crystal & symmetry & system & functional & work function φ [eV] \\
\hline
MgPtCdGa & P-3m1 & (0001) facet & r2SCAN meta-GGA & 3.64 \\